First-principles data

tetragonal TiNbSb (P4/nmm)
functional: HSEsol+SOC
density of states within about 0.2 eV of the Fermi level: 0.340 states/eV per atom
energy relative to the I4mm structure: 20.26 meV/atom

orthorhombic TaNbPd4 (Cmmm), +2% biaxial strain parallel to (001), zero out-of-plane strain
functional: HSEsol
density of states within about 0.2 eV of the Fermi level: 0.353 states/eV per atom
energy relative to the unstrained cell: 20.43 meV/atom
mean in-plane stress, positive in tension: 10.06 GPa

SrNiCoSn2 (P4/nmm), +0.5% biaxial strain in the (001) plane
functional: TM
density of states within about 0.2 eV of the Fermi level: 0.876 states/eV per atom

trigonal Hg2PbS3 (P-3m1)
functional: hybrid DFT (HSE06)
density of states within about 0.2 eV of the Fermi level: 0.064 states/eV per atom

cubic MgLa3Ru (Pm-3m), +1% biaxial strain parallel to (001), zero out-of-plane strain
functional: MS1
density of states within about 0.2 eV of the Fermi level: 0.920 states/eV per atom
energy relative to the unstrained cell: 1.820 meV/atom
mean in-plane stress, positive in tension: 0.968 GPa

orthorhombic Sr2IrRhZn4 (Amm2), +1.12% shear deformation between [001] and [100]
functional: HISS
density of states within about 0.2 eV of the Fermi level: 0.416 states/eV per atom
energy relative to the unstrained cell: 0.120 meV/atom
shear stress: 0.157 GPa

A15 V3Ge
functional: BLYP
density of states within about 0.2 eV of the Fermi level: 1.604 states/eV per atom

MgSc3Pt2 (P4/mmm), on the lattice of MgSc3Ni2
functional: TM
density of states within about 0.2 eV of the Fermi level: 0.835 states/eV per atom

tetragonal MnCo2Mg3 (P4/mmm)
functional: DFT (r2SCAN)
density of states within about 0.2 eV of the Fermi level: 0.384 states/eV per atom
spin polarisation near the Fermi level: -15.28 %
shear modulus (Hill average): 39.07 GPa
Young's modulus (Hill average): 97.92 GPa
elastic constant C11: 92.25 GPa
elastic constant C12: 69.92 GPa

D03-ordered triiron aluminide, (111) plane strained biaxially by +1%
functional: DFT (r2SCAN)
density of states within about 0.2 eV of the Fermi level: 0.889 states/eV per atom
mean Fermi velocity: 3.087 10⁵ m/s
spin polarisation near the Fermi level: -62.53 %
largest spin moment on one atom: 2.681 μB
lab value: unstrained Fe3Al (DO3, Fm-3m): ordered moment 2.18 μB (for Fe, 300 K, Fe_II site, spin moment, corrected to perfect atomic order)

monoclinic Pd8Al (C2/m), in the Au8Al lattice
functional: WC
remark: doubtful
density of states within about 0.2 eV of the Fermi level: 1.308 states/eV per atom

rhombohedral Ta3WB3 (R3m), at 6 GPa
functional: DFT (r2SCAN)
density of states within about 0.2 eV of the Fermi level: 0.386 states/eV per atom